Task: estimate the r²SCAN result for LaMg2Pd2Ga2 (R-3m, rhombohedral).
Answer: 5d orbital population per La atom (occupied states) 2.1, DOS-weighted average of E − EF over occupied La 5d states -2.19 eV, 4f orbital population per La atom (occupied states) 0.2, DOS-weighted average of E − EF over occupied La 4f states -1.55 eV, 4d orbital population per Pd atom (occupied states) 9.4 and DOS-weighted average of E − EF over occupied Pd 4d states -3.43 eV